Calculated properties

At the r2SCAN+D3(BJ)-ATM level, Mg-site In in chalcopyrite MgSiP2 (substituted fraction x = 1/10) shows a ΔE_sub of 1.9 eV. According to rVV10, neutral interstitial Mg in trigonal Mg3La3Ir2Au (space group P31m, No. 157) (27-atom supercell) has a density of states within about 0.4 eV of the Fermi energy of 0.632 states/eV per atom. At the DFT-PBEsol level, the (100) surface of NiAl2 (space group I4/mmm) (4.0 Å film) shows a vacuum work function of 4.4 eV. At the DFT-PBEsol level, the (11-20) surface plane of trigonal FeIr2 (space group P-3m1, No. 164) (6.7-Å-thick slab) shows a calculated energy gap of 0.0 eV. At the vdW-DF level, a neutral vacant B site in rhombohedral Ca2IrB (space group R3m, No. 160) (28-atom supercell) shows a density of states within about 0.4 eV of the Fermi energy of 0.564 states/eV per atom. At the rev-vdW-DF2 level, Pb substituting for Ga in La5Ru2Ga (space group Fmmm) (1 in 4) (remark: doubtful: it includes the strain energy of another functional's geometry) shows a ΔE_sub of -0.2 eV. Measurements on Ni3Fe (Pm-3m) find an ordered moment of 2.97 μB (Cu3Au type (L1_2), for Fe, 298 K, neutron diffraction and magnetization). At the N12 level, awaruite (Ni3Fe) shows a density of states within about 0.4 eV of the Fermi energy of 1.007 states/eV per atom, a spin polarization ratio near the Fermi energy of -62.54 % and a maximum site-projected spin moment of 2.741 μB. At the DFT (r2SCAN) level, the (11-20) surface plane of rhombohedral SrMgAuAg (space group R3m, No. 160) (9.4-Å-thick slab) shows a surface energy per unit area of 0.8 J/m2. At the hybrid DFT (HSE06) level, hexagonal ScAgGa (space group P-6m2, No. 187) shows a density of states within about 0.4 eV of the Fermi energy of 0.489 states/eV per atom, a shear modulus (VRH average) of 52.45 GPa, a VRH Young's modulus of 131.7 GPa, a C11 of 189.5 GPa, a C12 of 67.47 GPa and a C13 of 47.97 GPa. According to HISS, the (100) surface of Ag2GeS2Te (space group Imm2) (6.2 Å film) has a CBM depth below vacuum of 4.4 eV. At the HISS level, the (001) surface of NiTi2O5 (space group Cmcm) (4.9 Å film) shows a maximum site-projected spin moment of 1.758 μB. At the hybrid DFT (HSE06) level, neutral interstitial Rb in trigonal RbGeSbBr6 (space group P312, No. 149) (27-atom supercell) (remark: doubtful: the cell's symmetry or starting geometry may have kept it from a lower structure) shows a calculated maximum bandgap in the neighbourhood of the Fermi energy of 1.827 eV, a calculated energy gap between occupied and unoccupied states of 1.200 eV and a maximum site-projected spin moment of 0.468 μB.